DFT results

Calculations on the cleavage by aqueous H$_{3}$PO$_{4}$ of the Mo–N bond in a MoO$_{2}$(OH)-NHMoO$_{2}$OH cluster modeling the oxidized surface of molybdenum nitride (3 further explicit waters, etchant at 1 mol/L, a path on which the metal first binds the new group) with r²SCAN-D4/SMD//B3LYP-D4 (remark: this method missed its lab check; in ωB97M-V/SMD it lies below a neighboring minimum, so is no barrier from that side; includes the metal's uptake of water; the metal may hold too few waters; forms with a further bridge, which can be much lower, were left out) yield a Gibbs energy of the second transition state relative to the separated reactants (H transfer, 25 °C) of -27.0 kJ/mol.

With ωB97M-V/C-PCM//B3LYP-D4, we obtain for the aqueous cleavage of the Si-N bond of Si(OH)3-NHSi(NH2)3 (a cluster model of silicon nitride) by water (helped by H3PO4) (3 further explicit waters, etchant at 1 mol/L, associative path) (remark: this method missed its lab check; in ωB97M-V/SMD it lies below a neighboring minimum, so is no barrier from that side) a Gibbs energy of the second transition state relative to the separated reactants (H transfer, 25 °C) of 46.6 kJ/mol.

Calculations on the aqueous cleavage of the Si-O bond of Si(OH)3-OB(OH)3⁻ (a cluster model of borosilicate glass) by water (helped by NH3) (3 further explicit waters, etchant at 1 mol/L, associative path) with PBE0-D3(BJ)/SMD//B3LYP-D4 (remark: this method missed its lab check; in ωB97M-V/SMD it lies below a neighboring minimum, so is no barrier from that side) yield a Gibbs energy of the second transition state relative to the separated reactants (H transfer, 25 °C) of 52.1 kJ/mol.

Calculations on the aqueous cleavage of the Si-N bond of Si(NH2)3-NH2 (a cluster model of silicon nitride) by OH⁻ (6 further explicit waters, etchant at 1 mol/L, associative path) with ωB97M-V/SMD//B3LYP-D4 (remark: this method missed its lab check; in ωB97M-V/SMD it lies below a neighboring minimum, so is no barrier from that side) yield a Gibbs energy of the second transition state relative to the separated reactants (H transfer, 25 °C) of 26.4 kJ/mol and a Gibbs energy of the third transition state relative to the separated reactants (Si-N breaks and H transfer, 25 °C) of 9.0 kJ/mol.